| formula | symmetry | method | minimum optical phonon frequency ω_min at the Γ point (imaginary modes negative) [cm-1] |
|---|---|---|---|
| orthorhombic PdTi2Si2 | Immm, orthorhombic | r2SCAN | 147.3 |